| compound | symmetry | system | method | result |
|---|---|---|---|---|
| B2NP | I-42d | at 6 GPa | M08-SO | theoretical band gap 5.85 eV |
| ScAgGeS4 | I-4 | - | GGA-PBEsol | static dielectric constant 9.5 |